Simulation summary

Task: estimate the transition-state theory on optB88-vdW//r2SCAN+rVV10 result for HfCl4 adsorbed on a full inhibitor layer of CF3COOH (bound by CF3COOH + NH2* → C2O2F3* + NH3; 3.4 per nm²), less one molecule per cell, on amorphous Si₃N₄ surface with 4.3 NH₂ nm⁻² and 4.3 NH nm⁻² (cell footprint 1.16 nm², gas pressure set to 10 Pa) (remark: not checked against measurements; one patch of a glass that a learned potential made; the slab has a lower form; with estimated vibrations).
Answer: log10 of the equilibrium fractional coverage by the intact molecule, ignoring reactions (250 °C) -3.8

Task: estimate the r2SCAN+rVV10 result for the reaction Ti(NMe2)4 → Ti(NMe2)3* + NMe2* (dissociative adsorption) on clean ruthenium (0001) surface (1.01 nm² slab cell).
Answer: Ti-N distance at the transition state (a bond that the reaction breaks) 2.51 Å and lower bound on the transition state's imaginary frequency 210 cm-1

Task: estimate the r²SCAN result for an O atom (bonded to 2 In, 1 Ga and 1 Zn; 2.80 Å from the defect) at an O vacancy holding one H (charge +1; as H on metal; the missing O was bonded to 3 In and 1 Ga; nearest metals Ga at 1.9 Å, In at 2.2 Å, In at 2.4 Å, In at 2.6 Å and Ga at 3.6 Å) in am-InGaZnO₄ (remark: such values missed their lab check; a learned potential made the glass).
Answer: quadrupole coupling C_Q of ¹⁷O 4.54 MHz and field-gradient asymmetry η 0.55

Q: What does PBEsol give for a Mo monomer at a close-packed step on Ta(110) (remark: the same calculation in r2SCAN+rVV10 missed its lab check on barriers)?
A: The hopping barrier on the upper terrace is 0.569 eV, the hopping barrier along the step's foot is 0.534 eV, the barrier for descending the step by a hop, from its upper edge is 2.111 eV, the Ehrlich-Schwoebel barrier by a hop (descent saddle less terrace saddle) is 1.355 eV, the barrier for descending the step by exchange, from its upper edge is 0.355 eV and the Ehrlich-Schwoebel barrier by exchange (descent saddle less terrace saddle) is -0.401 eV.

Task: estimate the PBEsol on rescaled r2SCAN geometries result for a free-standing 0.65 nm thick (11-20) film of Pd2Si [P-62m] (10 atomic layers, unlike faces with the top one Pd-terminated and cut 0.44 Å above the next Pd layer, 300 K, current along [1-100]) (remark: not checked against measurements).
Answer: ballistic conductance per width 3.67 G₀/nm, ballistic conductance per cross-sectional area 0.442 ×10¹⁵ S/m², ratio to the bulk's ballistic conductance per area 1.28 and ratio to the bulk's conductivity (at the same constant relaxation time) 0.832

Q: What does one-shot HSE06 on r2SCAN+rVV10 orbitals and geometries give for a self-supporting (110)-cut sheet of orthorhombic HfO₂ (polar space group Pmn2_1, No. 31) made up of 8 layers of cations (3.4 x 5.1 x 3.8 Å reference cell for hkl, uncovered surfaces) (remark: not checked against measurements; the k-mesh can miss a band edge)?
A: The electron affinity (from the bulk band edge, mean of both faces) is 2.42 eV.

Q: What does r2SCAN+rVV10 give for an isolated slab with 6 metal-atom layers built from bulk P21/c Hf₀.₅Zr₀.₅O₂ in the (010) orientation (interleaved Hf and Zr planes, top and bottom surfaces each with 2 HCl adsorbed per 27 Å² cell) (remark: not checked against measurements)?
A: The effective coordination number in cation layer 1 (counted from the surface, mean of both faces) is 6.8, the effective coordination number in cation layer 2 (counted from the surface, mean of both faces) is 6.8 and the effective coordination number in cation layer 3 (counted from the surface, mean of both faces) is 6.7.

Q: What does optB88-vdW//r2SCAN+rVV10 give for the reaction O-H* + Ru(tmm)(CO)3 → O-Ru(CO)3(tmm·H)* (Ru(tmm)(CO)3 = tricarbonyl(trimethylenemethane)ruthenium) at a full inhibitor layer of butanethiol (bound by BuSH + OH* → C4H9S* + H2O; 3.0 per nm²) on hydroxylated monoclinic ZrO₂(1̄11) facet bearing 4.5 bridging OH groups per square nanometer (lateral cell area: 1.33 nm²) (remark: not checked against measurements; other bonds change too)?
A: The reaction energy (from the separated reactants to the adsorbed products) is -0.17 eV.

Task: estimate the r2SCAN on HSE06 geometries result for V_Al–B_Al in AlN (charge 0, spin 3/2, about C1 symmetry, nucleus: N with 3 Al at 1.85 Å, 3.42 Å from the atom with the most spin).
Answer: quadrupole coupling eQVzz/h of ¹⁴N 3.02 MHz and net spin on the atom (in its Voronoi cell) 0.478 electrons

Task: estimate the r²SCAN result for Ti on W's site in W2C [P-31m] (remark: not checked against measurements).
Answer: solution energy (against bulk Ti and bulk W) -2.04 eV

Task: estimate the r2SCAN+rVV10 result for wurtzite Al₀.₇₅Sc₀.₂₅N alloyed with Y at 16.7% of the cation sites ((0001) thin film under -2% biaxial strain, one quasirandom Al₂₈Sc₁₂Y₈N₄₈ supercell) (remark: not checked against measurements).
Answer: longitudinal sound speed along c at open circuit 8.27 km/s

Task: estimate the a collision-limit estimate on r2SCAN-D4//PBE0-D3(BJ) result for the gas-phase reaction TiBr3 → TiBr2 + Br (remark: not checked against measurements).
Answer: log10 of an upper bound on the high-pressure rate constant in s⁻¹ (200 °C) -26.0, log10 of an upper bound on the high-pressure rate constant in s⁻¹ (300 °C) -18.5 and log10 of an upper bound on the high-pressure rate constant in s⁻¹ (400 °C) -13.3

Q: What does r²SCAN give for a regular Si-Si bond with added 2 F near the interface of SiO2 on Si(001) (0.2 Å into the amorphous SiO2 from interface 2) (remark: one site in one model; not checked against measurements)?
A: The binding energy (positive if bound) relative to 2 separate atoms of interstitial F 7.0 Å into the Si (Fermi level at the VBM of Si) is 3.12 eV, the binding energy (positive if bound) relative to 2 separate atoms of interstitial F 7.0 Å into the Si (Fermi level at mid-gap of Si) is 3.88 eV and the binding energy (positive if bound) relative to 2 separate atoms of interstitial F 7.0 Å into the Si (Fermi level at the CBM of Si) is 3.98 eV.

Q: What does HSE06 give for N_Ge in Ge (at the measured lattice, charge 0, spin 1/2, about C3v symmetry, nucleus: Ge with 4 Ge at 2.44 to 2.49 Å, 2.49 Å from the atom with the most spin, mean of 6 alike) (remark: probably depends on the cell's size; sensitive to the k-mesh; rough, as it's sensitive to the k-mesh; the isotropic part lacks core polarization)?
A: The isotropic ⁷³Ge hyperfine coupling a is -7.73 MHz and the axial ⁷³Ge hyperfine coupling b (A∥ = a + 2b) is -0.64 MHz.

Task: estimate the HSE06 result for Mgᵢ in zinc-blende Ge₀.₅Si₀.₅.
Answer: distance from the Mg atom to its nearest neighbour, Si (charge +2) 2.53 Å and distance from the Mg atom to its nearest neighbour, Si (charge +1) 2.53 Å

Q: What does transition-state theory on optB88-vdW//r2SCAN+rVV10 give for tetrakis(tert-butoxo)hafnium adsorbed on a full inhibitor layer of acetic acid (bound by AcOH → C2H3O2* + ½ H2; 6.7 per nm²), less one molecule per cell, on bare Cu(111) (1.48 nm² cell, gas at 10 Pa) (remark: not checked against measurements; with estimated vibrations)?
A: The log10 of the equilibrium fractional coverage by the intact molecule, ignoring reactions (250 °C) is -7.4.